Simulation summary

crystal & space group & system & functional & remark & result \\
\hline
La9AlSn2 & P4/mmm & In substituting for Sn, 1 in 4 & HSE06 & - & DOS near E_F (about ±0.4 eV) 0.974 states/eV per atom \\
MoW₂N₃ & P-6m2 & substitutional carbon impurity at the nitrogen site (next to 6 W), 1/12 substitution & MS2 & - & DOS near E_F (about ±0.4 eV) 0.484 states/eV per atom \\
In₃Ag₃Y₃Sr₂Ba & Imm2 & - & r²SCAN & doubtful: it includes the strain energy of another functional's geometry & E_form -0.34 eV/atom \\
CdMg4O5 & I-4 & - & r²SCAN & doubtful & directional harmonic mean hole mass ⟨1/m_h*⟩⁻¹ 3.872 m₀ \\